DFT results

| Crystal | Space group | System | Method | Remark | Result |
|---|---|---|---|---|---|
| ordered Sr0.8Ba0.2S | I4/mmm | - | PBEsol | - | elastic stiffness coefficient c13 18.36 GPa; elastic stiffness coefficient c33 117.6 GPa; elastic stiffness coefficient c44 23.82 GPa; VRH Poisson's ratio 0.242; polycrystalline P-wave velocity 4.922 km s⁻¹; transverse acoustic velocity vT in polycrystalline form 2.871 km s⁻¹ |
| Zn3Zr4Ta | P4/mmm | - | PBEsol | - | elastic stiffness coefficient c33 133.9 GPa; elastic stiffness coefficient c44 69.00 GPa; VRH Poisson's ratio 0.374 |
| MgNaCsSe2 | I-4m2 | - | PBEsol | without LO-TO splitting | highest phonon wavenumber at q = 0 (without LO–TO splitting) 270 1/cm |
| ZrHf3CN3 | Pm-3m | (110) in-plane biaxial strain of +0.8% | HSE06 | - | calculated electronic band gap 0.00 eV |